DFT results

## (0001) hexagonal IrAl$_3$ surface in P6$_3$/mmc, No. 194, 7.7 Å film
r2SCAN results
density of states within about 0.2 eV of the Fermi level: 0.610 states/eV per atom

## monoclinic Co$_2$Pd$_2$Ni$_5$ in C2/m, No. 12
r2SCAN results
lowest optical phonon at the zone centre (negative if imaginary): 143.6 cm⁻¹

## rhombohedral Bi in R-3m, Rh substituting for Bi, 1 in 32
r2SCAN results
remark: doubtful
density of states within about 0.4 eV of the Fermi level: 0.251 states/eV per atom

## Ni2GaSi in P4/mmm
HSE06 results
density of states within about 0.4 eV of the Fermi level: 0.180 states/eV per atom

## (110) tetragonal Y$_3$Ru$_2$Zn surface in P4/mmm, No. 123, 9.6 Å film
r2SCAN results
calculated band gap: 0.00 eV

## TiCo2Se3 in P21/m
PBEsol+DMFT results
largest lasting moment of a d shell in the paramagnet: 1.155 μB
largest instantaneous moment of a d shell: 1.714 μB

## CdZnSiGeAs4 in I-4
SCAN results
remark: doubtful: it includes the strain energy of another functional's geometry
energy of mixing from CdZnSi2As4 and CdZnGe2As4 in the I-4 structure: 2.237 meV/atom

## Ti3TaAl2C2 in P3m1, Nb substituting for Ti (site 2 of 3), 1 in 12
HSE06 results
substitution energy: 0.12 eV

## Zn3Si3WO12 in R3
DD-PBE0 results
calculated widest gap near the Fermi level: 7.106 eV
calculated gap between filled and empty levels: 7.106 eV

## Ta2NiGe in P21/m
PBEsol results
density of states within about 0.2 eV of the Fermi level: 0.746 states/eV per atom
shear modulus (Hill average): 92.30 GPa
Young's modulus (Hill average): 242.9 GPa
Poisson's ratio (Hill average): 0.316
longitudinal speed of sound in a polycrystal: 5.027 km/s
transverse speed of sound in a polycrystal: 2.608 km/s

## tetragonal NbSi$_4$C$_5$ in I$\bar{4}$m2, No. 119, neutral point defect $\mathrm{V_{C}}$ (site 3 of 3), 50-atom cell
r2SCAN results
density of states within about 0.4 eV of the Fermi level: 0.188 states/eV per atom

## (010) monoclinic In$_3$Ga$_2$As$_4$Sb surface in Cm, No. 8, 4.2 Å film
PBEsol results
surface energy: 0.46 J/m²

## cubic Ti$_3$Sn in Pm$\bar{3}$m, No. 221, point defect $\mathrm{Sc_{Ti}}$, 8.33% Sc
PBEsol results
density of states within about 0.4 eV of the Fermi level: 1.446 states/eV per atom

## (001) cubic MgGa$_{12}$ surface in Im$\bar{3}$, No. 204, 11.6 Å film
PET-OMat-S (machine-learned potential) results
surface energy: 0.43 J/m²

## hexagonal Ho$_2$Fe$_6$BC$_3$ in P$\bar{6}$m2, No. 187
PBEsol results
volume: 10.0 Å³ per atom

## tetragonal ScCrO$_4$ in I4$_1$/amd, No. 141
TASK results
net magnetic moment: 0.17 μB per atom